Simulation summary

Within r2SCAN, SrPd3O4 (Pm-3n) is found to have an incompressibility of 174 GPa.